Calculations on a C atom (in C6H18HfN3; bonded to 3 H and N; C-N 1.44 Å) of the adsorbed product of the step Hf(NMe2)4 → Hf(NMe2)3* + NMe2* on bare Ru(0001) surface (adsorbed at an areal density of 0.99/nm²) with r2SCAN ΔSCF on r2SCAN+rVV10 geometries (remark: not checked against measurements; the product may have lower forms) yield a ΔBE_initial(C 1s) vs. C bonded to 3 H and N in Hf(NMe2)4(g), with Φ of the adsorbate-free surface added of 1.46 eV.